AuAlAsBr (space group Cc, No. 9) / GGA-PBEsol / a: 9.511 Å / lattice parameter b: 9.120 Å / cell length c: 6.441 Å / theoretical density: 5.651 g/cm³ / mean distance to the closest neighbouring atom: 2.445 Å / lattice parameter β (conventional cell): 127.2 deg
Ti2HfCN2 (space group I4/mmm, No. 139), Sn-on-Ti substitution, site fraction 1/10 / GGA-PBE / a: 3.163 Å / cell length c: 13.09 Å / mean dopant–neighbour distance over the 6 closest atoms: 2.239 Å / change in average atomic volume: 2.327 %
rock-salt cesium hydride (space group Fm-3m, No. 225) / GGA-PBEsol / a: 6.261 Å / theoretical density: 3.624 g/cm³ / mean distance to the closest neighbouring atom: 3.131 Å / average bond length from Cs to its 6 closest atoms: 3.131 Å [experiment: a = 6.376 Å (rock salt, X-ray diffraction), density = 3.4 g/cm³ (298 K)]
Mn2PtNi (space group Cmmm, No. 65) / GGA-PBEsol / a: 5.620 Å / lattice parameter b: 6.658 Å / cell length c: 2.841 Å / theoretical density: 11.36 g/cm³ / mean distance to the closest neighbouring atom: 2.600 Å / average bond length from Mn to its 12 closest atoms: 2.675 Å